Computed values

| compound | system | method | result |
|---|---|---|---|
| intermediate in the aqueous cleavage of the Si-O bond of Si(CH3)2-O in the ring Si(CH3)2O(SiH2O)2 (a cluster model of a low-k organosilicate) by OH⁻ | 3 further explicit waters, etchant at 1 mol/L, associative path; at this point: adduct | ωB97M-V/SMD//B3LYP-D4 | Si(central)–O(leaving) Wiberg index 0.48; IAO charge on the central Si atom 1.65 e; IAO charge q(O) of the leaving atom -1.04 e |
| the third transition state in the aqueous cleavage of the Si-O bond of SiF2-O in the ring SiF2O(SiH2O) (a cluster model of strained SiO2) by HF | 3 further explicit waters, etchant at 1 mol/L, associative path; at this point: Si-O breaks | ωB97M-V/SMD//B3LYP-D4 | Si(central)–O(leaving) Wiberg index 0.24; IAO charge on the central Si atom 1.99 e; IAO charge q(O) of the leaving atom -0.89 e |
| the fourth transition state in the aqueous cleavage of the Si-O bond of SiF3-OH by OH⁻ | 3 further explicit waters, etchant at 1 mol/L, associative path; at this point: Si-O breaks | ωB97M-V/SMD//B3LYP-D4 | Si(central)–O(leaving) Wiberg index 0.15; IAO charge on the central Si atom 1.97 e; IAO charge q(O) of the leaving atom -0.77 e |
| third transition state in the aqueous cleavage of the Si-O bond of Si(OSiH3)(OH)2-OSiH3 (a cluster model of SiO2) by H3PO4 with H3O⁺ | 3 further explicit waters, etchant at 1 mol/L, its parts already together, associative path; at this point: Si-O breaks | ωB97M-V/SMD//B3LYP-D4 | Si(central)–O(leaving) Wiberg index 0.16; IAO charge on the central Si atom 1.92 e; IAO charge q(O) of the leaving atom -0.88 e |
| intermediate in the aqueous cleavage of the Si-O bond of SiF2-O in the ring SiF2O(SiH2O)2 (a cluster model of strained SiO2) by OH⁻ | 3 further explicit waters, etchant at 1 mol/L, associative path; at this point: adduct | ωB97M-V/SMD//B3LYP-D4 | Si(central)–O(leaving) Wiberg index 0.57; IAO charge on the central Si atom 1.95 e; IAO charge q(O) of the leaving atom -1.04 e |
| fourth transition state in the aqueous cleavage of the Si-O bond of Si(OSiH3)3-OH (a cluster model of SiO2) by HF with HCl | 3 further explicit waters, etchant at 1 mol/L, its parts already together, associative path; at this point: H transfer | ωB97M-V/SMD//B3LYP-D4 | Si(central)–O(leaving) Wiberg index 0.58; IAO charge on the central Si atom 1.93 e; IAO charge q(O) of the leaving atom -0.73 e |
| the second transition state in the aqueous cleavage of the Si-O bond of Si(CH3)(OH)2-OSiH3 (a cluster model of a low-k organosilicate) by water (helped by NH4⁺) | 3 further explicit waters, etchant at 1 mol/L, associative path; at this point: Si-O breaks and 2 H transfers | ωB97M-V/SMD//B3LYP-D4 | Si(central)–O(leaving) Wiberg index 0.46; IAO charge on the central Si atom 1.77 e; IAO charge q(O) of the leaving atom -1.00 e |
| the first transition state in the aqueous cleavage of the Si-O bond of Si(CH3)2(CH2OC(O)(C(CH3)(=CH2)))-OCH2CH3 by OH⁻ | 3 further explicit waters, etchant at 1 mol/L, associative path; at this point: Si-O forms and H transfer | ωB97M-V/SMD//B3LYP-D4 | Si(central)–O(leaving) Wiberg index 0.60; IAO charge on the central Si atom 1.50 e; IAO charge q(O) of the leaving atom -0.73 e; bond order (Wiberg) of the nascent Si–O bond 0.20 |
| first intermediate in the aqueous cleavage of the Si-O bond of SiF2-O in the ring SiF2O(SiH2O)4 (a cluster model of SiO2) by acid hydrolysis with H3O⁺ | 3 further explicit waters, etchant at 1 mol/L, associative path; at this point: adduct | ωB97M-V/SMD//B3LYP-D4 | Si(central)–O(leaving) Wiberg index 0.66; IAO charge on the central Si atom 1.99 e; IAO charge q(O) of the leaving atom -1.00 e |
| first transition state in the aqueous cleavage of the Si-O bond of Si(OH)3-OCH3 (a cluster model of deposited SiO2) by water | 3 further explicit waters, in pure water, associative path; at this point: Si-O forms | ωB97M-V/SMD//B3LYP-D4 | Si(central)–O(leaving) Wiberg index 0.66; IAO charge on the central Si atom 1.90 e; IAO charge q(O) of the leaving atom -0.78 e; bond order (Wiberg) of the nascent Si–O bond 0.24 |
| the first intermediate in the aqueous cleavage of the Si-O bond of SiF3-OPO(OH)2 (a cluster model of phosphosilicate glass) by F⁻ | 3 further explicit waters, etchant at 1 mol/L, associative path; at this point: adduct | ωB97M-V/SMD//B3LYP-D4 | Si(central)–O(leaving) Wiberg index 0.65; IAO charge on the central Si atom 2.05 e; IAO charge q(O) of the leaving atom -0.99 e |
| the intermediate in the aqueous cleavage of the Si-O bond of Si(OCH3)2(CH=CH2)-OCH3 by OH⁻ | 3 further explicit waters, etchant at 1 mol/L, associative path; at this point: adduct | ωB97M-V/SMD//B3LYP-D4 | Si(central)–O(leaving) Wiberg index 0.51; IAO charge on the central Si atom 1.73 e; IAO charge q(O) of the leaving atom -0.74 e |
| the third intermediate in the aqueous cleavage of the Si-O bond of SiF2-O in the ring SiF2O(SiH2O)4 (a cluster model of SiO2) by HF2⁻ | 3 further explicit waters, etchant at 1 mol/L, associative path; at this point: adduct | ωB97M-V/SMD//B3LYP-D4 | Si(central)–O(leaving) Wiberg index 0.37; IAO charge on the central Si atom 1.96 e; IAO charge q(O) of the leaving atom -0.85 e |
| second intermediate in the aqueous cleavage of the Si-O bond of SiF3-OAs(OH)2 (a cluster model of arsenic-doped oxide) by H3PO4 | 3 further explicit waters, etchant at 1 mol/L, associative path; at this point: adduct | ωB97M-V/SMD//B3LYP-D4 | Si(central)–O(leaving) Wiberg index 0.57; IAO charge on the central Si atom 1.94 e; IAO charge q(O) of the leaving atom -0.96 e |
| the first transition state in the aqueous cleavage of the Si-O bond of SiF2-O in the ring SiF2O(SiH2O)4 (a cluster model of SiO2) by HF with H3O⁺ | 3 further explicit waters, etchant at 1 mol/L, its parts already together, associative path; at this point: Si-F forms and H transfer | ωB97M-V/SMD//B3LYP-D4 | Si(central)–O(leaving) Wiberg index 0.74; IAO charge on the central Si atom 2.03 e; IAO charge q(O) of the leaving atom -1.01 e; bond order (Wiberg) of the nascent Si–F bond 0.18 |
| second intermediate in the aqueous cleavage of the Si-O bond of Si(OH)3-OB(OH)3⁻ (a cluster model of borosilicate glass) by H3PO4 | 3 further explicit waters, etchant at 1 mol/L, associative path; at this point: adduct | ωB97M-V/SMD//B3LYP-D4 | Si(central)–O(leaving) Wiberg index 0.39; IAO charge on the central Si atom 1.87 e; IAO charge q(O) of the leaving atom -0.73 e |
| intermediate in the aqueous cleavage of the Si-O bond of Si(OH)3-OSiH3 (a cluster model of SiO2) by water (helped by F⁻) | 3 further explicit waters, etchant at 1 mol/L, associative path; at this point: adduct | ωB97M-V/SMD//B3LYP-D4 | Si(central)–O(leaving) Wiberg index 0.53; IAO charge on the central Si atom 1.86 e; IAO charge q(O) of the leaving atom -1.01 e |
| third intermediate in the aqueous cleavage of the Si-O bond of Si(OSiH3)2Cl-OSiH3 (a cluster model of SiO2) by water (helped by H3PO4) | 3 further explicit waters, etchant at 1 mol/L, associative path; at this point: adduct | ωB97M-V/SMD//B3LYP-D4 | Si(central)–O(leaving) Wiberg index 0.41; IAO charge on the central Si atom 1.77 e; IAO charge q(O) of the leaving atom -0.85 e |
| SiO₂ model cluster Si(OSiH₃)F₂-OSiH₃ at the second intermediate of its silicon–oxygen bond cleavage by HF in aqueous medium | 6 further explicit waters, etchant at 1 mol/L, associative path; at this point: adduct | ωB97M-V/SMD//B3LYP-D4 | Si(central)–O(leaving) Wiberg index 0.52; IAO charge on the central Si atom 1.92 e; IAO charge q(O) of the leaving atom -0.98 e |
| first intermediate in the aqueous cleavage of the Si-O bond of Si(OH)3-OZr(OH)3 (a cluster model of a silicate of Zr) by acid hydrolysis with H3O⁺ | 3 further explicit waters, etchant at 1 mol/L, associative path; at this point: adduct | ωB97M-V/SMD//B3LYP-D4 | Si(central)–O(leaving) Wiberg index 0.60; IAO charge on the central Si atom 1.89 e; IAO charge q(O) of the leaving atom -0.84 e |
| the second transition state in the aqueous cleavage of the Si-O bond of Si(OH)2-O in the ring Si(OH)2O(SiH2O)2 (a cluster model of strained SiO2) by OH⁻ | 3 further explicit waters, etchant at 1 mol/L, associative path; at this point: Si-O breaks | ωB97M-V/SMD//B3LYP-D4 | Si(central)–O(leaving) Wiberg index 0.25; IAO charge on the central Si atom 1.89 e; IAO charge q(O) of the leaving atom -1.05 e |
| the first transition state in the aqueous cleavage of the Si-O bond of Si(OSiH3)F2-OSiH3 (a cluster model of SiO2) by HF | 2 further explicit waters, etchant at 1 mol/L, associative path; at this point: Si-F forms and H transfer | ωB97M-V/SMD//B3LYP-D4 | Si(central)–O(leaving) Wiberg index 0.75; IAO charge on the central Si atom 2.02 e; IAO charge q(O) of the leaving atom -1.01 e; bond order (Wiberg) of the nascent Si–F bond 0.19 |
| second transition state in the aqueous cleavage of the Si-O bond of Si(OSiH3)2(CH3)-OSiH3 (a cluster model of a low-k organosilicate) by water (helped by F⁻) | 3 further explicit waters, etchant at 1 mol/L, associative path; at this point: Si-O breaks and H transfer | ωB97M-V/SMD//B3LYP-D4 | Si(central)–O(leaving) Wiberg index 0.17; IAO charge on the central Si atom 1.78 e; IAO charge q(O) of the leaving atom -1.04 e |
| first transition state in the aqueous cleavage of the Si-O bond of Si(OSiH3)F2-OSiH3 (a cluster model of SiO2) by water (helped by H2PO4⁻) | 3 further explicit waters, etchant at 1 mol/L, associative path; at this point: Si-O forms | ωB97M-V/SMD//B3LYP-D4 | Si(central)–O(leaving) Wiberg index 0.71; IAO charge on the central Si atom 2.02 e; IAO charge q(O) of the leaving atom -1.00 e; bond order (Wiberg) of the nascent Si–O bond 0.19 |
| first intermediate (IM1) of the aqueous Si(OSiH₃)(OH)₂-OSiH₃ + HF reaction (Si–O cleavage, SiO₂ cluster model) | 6 further explicit waters, etchant at 1 mol/L, associative path; at this point: adduct | ωB97M-V/SMD//B3LYP-D4 | Si(central)–O(leaving) Wiberg index 0.52; IAO charge on the central Si atom 1.89 e; IAO charge q(O) of the leaving atom -1.02 e; Wiberg index of the Si–F bond just formed 0.48 |
| intermediate in the aqueous cleavage of the Si-O bond of Si(CH3)3-OSiH3 (a cluster model of a low-k organosilicate) by F⁻ | 3 further explicit waters, etchant at 1 mol/L, associative path; at this point: adduct | ωB97M-V/SMD//B3LYP-D4 | Si(central)–O(leaving) Wiberg index 0.45; IAO charge on the central Si atom 1.54 e; IAO charge q(O) of the leaving atom -1.02 e; Wiberg index of the Si–F bond just formed 0.33 |
| first transition state in the aqueous cleavage of the Si-O bond of Si(NHSiH3)(OSiH3)(OH)-OSiH3 (a cluster model of silicon oxynitride) by HF2⁻ | 3 further explicit waters, etchant at 1 mol/L, associative path; at this point: Si-F forms | ωB97M-V/SMD//B3LYP-D4 | Si(central)–O(leaving) Wiberg index 0.64; IAO charge on the central Si atom 1.86 e; IAO charge q(O) of the leaving atom -1.02 e; bond order (Wiberg) of the nascent Si–F bond 0.18 |
| the second transition state in the aqueous cleavage of the Si-O bond of SiF3-OSi(OSiH3)3 (a cluster model of SiO2) by water | 3 further explicit waters, in pure water, associative path; at this point: H transfer | ωB97M-V/SMD//B3LYP-D4 | Si(central)–O(leaving) Wiberg index 0.67; IAO charge on the central Si atom 2.03 e; IAO charge q(O) of the leaving atom -1.01 e |
| first intermediate in the aqueous cleavage of the Si-O bond of SiF2-O in the ring SiF2O(SiH2O)4 (a cluster model of SiO2) by HF2⁻ | 3 further explicit waters, etchant at 1 mol/L, associative path; at this point: adduct | ωB97M-V/SMD//B3LYP-D4 | Si(central)–O(leaving) Wiberg index 0.65; IAO charge on the central Si atom 1.99 e; IAO charge q(O) of the leaving atom -1.00 e |
| fourth transition state in the aqueous cleavage of the Si-O bond of Si(NH2)2(OH)-OSiH3 (a cluster model of silicon oxynitride) by H3PO4 | 3 further explicit waters, etchant at 1 mol/L, associative path; at this point: 2 H transfers | ωB97M-V/SMD//B3LYP-D4 | Si(central)–O(leaving) Wiberg index 0.46; IAO charge on the central Si atom 1.78 e; IAO charge q(O) of the leaving atom -0.89 e |
| third transition state in the aqueous cleavage of the Si-O bond of Si(OSiH3)2(CH3)-OSiH3 (a cluster model of a low-k organosilicate) by water (helped by H2PO4⁻) | 3 further explicit waters, etchant at 1 mol/L, associative path; at this point: Si-O breaks and H transfer | ωB97M-V/SMD//B3LYP-D4 | Si(central)–O(leaving) Wiberg index 0.34; IAO charge on the central Si atom 1.75 e; IAO charge q(O) of the leaving atom -0.92 e |
| the intermediate in the aqueous cleavage of the Si-O bond of Si(OH)-O at a corner of the cube Si8O12, whose other corners bear H (a cluster model of SiO2) by F⁻ | 3 further explicit waters, etchant at 1 mol/L, associative path; at this point: adduct | ωB97M-V/SMD//B3LYP-D4 | Si(central)–O(leaving) Wiberg index 0.69; IAO charge on the central Si atom 1.89 e; IAO charge q(O) of the leaving atom -1.01 e; Wiberg index of the Si–F bond just formed 0.32 |